DFT results

Calculations on beryllium impurity atoms dissolved in cubic tantalum carbide (TaC) (Fm-3m) (rich limits set by the pure elements or spontaneous vacancies, ignoring other compounds) with r²SCAN (remark: not checked against measurements) yield a Q$_{int}$ (equilibrium, Ta-rich, from the most stable site) of 4.52 eV and a Q$_{int}$ (equilibrium, C-rich, from the most stable site) of 4.64 eV. Calculations on platinum impurity atoms dissolved in cubic ruthenium monosilicide (RuSi) (Pm-3m) (rich limits set by the pure elements or spontaneous vacancies, ignoring other compounds) with RPBE on r2SCAN geometries (remark: not checked against measurements) yield a Q$_{int}$ (equilibrium, Ru-rich, from the most stable site) of 7.07 eV and a Q$_{int}$ (equilibrium, Si-rich, from the most stable site) of 7.54 eV.